[EAM (force field)] tetragonal AlMo4 (space group I4/m): min. optical phonon freq. at Γ (imag. as negative) = 146.5 cm-1
[PBEsol on HSE06 bands+SOC] chalcopyrite zinc silicon phosphide, +0.5% biaxial strain in the (001) plane: directionally averaged electron mobility at 300 K = 622.4 cm²/Vs, mean mobility of electrons parallel to the strained plane at T = 300 K = 801.0 cm²/Vs, electron mobility perpendicular to the strained plane at 300 K = 265.3 cm²/Vs [measured: unstrained ZnSiP2 (chalcopyrite, I-42d): electron mobility 100 cm²/(V s)]